Calculated properties

r²SCAN+rVV10 gives MgSnGe2Cl8 (space group P-1) a density-of-states mass m_d* for holes of 1.8 m_0, an effective density of states for holes at T = 300 K of 5.8e+19 cm⁻³ and an energy spacing of the two uppermost valence bands of 0.61 eV.
r2SCAN predicts that Mo5Ti (space group #65) has a shear modulus of 109 GPa, a tensile modulus of 284 GPa, a negative ratio of transverse to axial strain of 0.31, a D_calc of 9.37 g/cm^3, a bulk modulus under hydrostatic loading of 245 GPa and a universal anisotropy index A^U of 0.31.
r²SCAN+rVV10 gives Bi3Ba2 (space group #71) an interband imaginary permittivity ε″ at 0.5 eV of 5.9, an interband imaginary permittivity ε″ at 0.75 eV of 4.9, an interband imaginary permittivity ε″ at 1 eV of 8.8, an interband imaginary permittivity ε″ at 1.25 eV of 12, an interband imaginary permittivity ε″ at 1.5 eV of 17 and an interband imaginary permittivity ε″ at 2 eV of 14.
r2SCAN predicts that Ba2Pt3AuIn4 (space group P-4m2) has an interband imaginary permittivity ε″ at 0.5 eV of 63, an interband imaginary permittivity ε″ at 0.75 eV of 46, an interband imaginary permittivity ε″ at 1 eV of 29, an interband imaginary permittivity ε″ at 1.25 eV of 27, an interband imaginary permittivity ε″ at 1.5 eV of 26 and an interband imaginary permittivity ε″ at 2 eV of 15.
r2SCAN predicts that SnPd4Sc3 (space group #123) has an interband imaginary permittivity ε″ at 0.5 eV of 46, an interband imaginary permittivity ε″ at 0.75 eV of 48, an interband imaginary permittivity ε″ at 1 eV of 31, an interband imaginary permittivity ε″ at 1.25 eV of 24, an interband imaginary permittivity ε″ at 1.5 eV of 17 and an interband imaginary permittivity ε″ at 2 eV of 9.0.
r²SCAN+U gives Mo2InYO8 (space group #164) an energy above the convex hull of 161 meV atom⁻¹ and a D_calc of 3.78 g/cm^3.
r2SCAN gives CoAuSe2 (space group P63/mmc) a Co 3d projected DOS at the Fermi level (states/eV per Co atom) of 0.090, an Au 5d projected DOS at the Fermi level (states/eV per Au atom) of 0.012 and a Se 4p projected DOS at the Fermi level (states/eV per Se atom) of 0.053.
HSE06 gives PtTl2As2S6 (space group #147) a calculated E_g (direct) of 1.88 eV, a bandgap calculated with spin–orbit coupling (SOC) of 1.54 eV and a calculated lowest direct bandgap including spin-orbit interaction of 1.89 eV.